First-principles data

triplatinum tetroxide (111) in Pm-3n, d_slab = 4.8 Å | HSE06 (remark: doubtful: it includes the strain energy of another functional's geometry) | surface energy: 1.92 J/m²